Simulation summary

Task: estimate the HSE06 result for CuNaTe₂ (space group I4̄m2, tetragonal).
Answer: theoretical electronic band gap 0.00 eV

Task: estimate the r2SCAN result for ordered Na₀.₅Li₀.₅Cl (space group P4/mmm, tetragonal).
Answer: enthalpy of formation -2.05 eV/atom

Task: estimate the r²SCAN+D4 result for α-titanium nitride bromide (space group Pmmn, orthorhombic) (remark: or more).
Answer: electron effective mass in the heaviest direction 50 m₀ and effective hole mass mh* along the direction of largest mass 50 m₀

Q: What does r²SCAN+rVV10 give for KGeBrF₂ (space group P2₁/m, monoclinic)?
A: The net spin moment is 0.00 μ_B/atom.

Q: What does r²SCAN+rVV10 give for AgCsTe (space group Cmce, orthorhombic)?
A: The net spin moment is 0.00 μ_B/atom.

Q: What does r²SCAN+rVV10 give for AgLi₃S₂ (space group Ibam, orthorhombic)?
A: The electron effective mass is 0.43 m₀.

Task: estimate the r²SCAN+rVV10 result for Nb₂BiLaO₈ (space group C2, monoclinic).
Answer: theoretical electronic band gap 3.34 eV

Q: What does r2SCAN give for PdTi₄Sb (space group I422, tetragonal)?
A: The net spin moment is 0.00 μ_B/atom.